First-principles data

Crystal, Case, Functional, Mean Born dynamical charge of Y [e], Mean Born dynamical charge of Zr [e], Mean Born dynamical charge of Mo [e], Mean Born dynamical charge of O [e]
tetragonal (P42/nmc) ZrO2 with Y on 6.25% of the cation sites and Mo on 3.12% of the cation sites, "stress-free, one quasi-random Zr29Y2MoO64 cell", r2SCAN+rVV10, 4.03, 5.46, 5.79, -2.69